{"compound": "Ba-doped polar orthorhombic ZrO2 (Pca2₁) with Ba on 3.12% of cation sites and charge-compensating vacancies on 1.56% of O sites", "system": "relaxed lattice parameters and positions (zero stress), one Zr31BaO63 SQS, no configurational averaging", "method": "DFT (LDA)", "remark": "not checked against measurements", "Hill bulk modulus, B_H [GPa]": 207, "Hill shear modulus, G_H [GPa]": 102}